First-principles data

According to PBEsol, TaMn2S6 (C2/m) has a density of states within about 0.4 eV of the Fermi energy of 0.402 states/eV per atom, a spin polarisation near the Fermi level of -56.54 % and a maximum atom-resolved spin moment of 2.796 μ_B.

According to PBEsol, MoHfSi2C4 (P3m1) has a density of states within about 0.2 eV of the Fermi energy of 0.296 states/eV per atom, an elastic stiffness constant C11 of 305.9 GPa, an elastic stiffness constant C12 of 115.8 GPa, an elastic stiffness constant C13 of 134.7 GPa, an elastic stiffness constant C33 of 393.8 GPa and an elastic stiffness constant C44 of -14.76 GPa.